First-principles data

At the DFT (PBE) level, NaO4Pt3 in Pm-3n, No. 223 shows an E_f of -0.74 eV atom⁻¹. At the DFT (r2SCAN) level, Ni3SSe2 in P63/mmc, No. 194 shows a net magnetization of 0.00 Bohr magnetons per atom.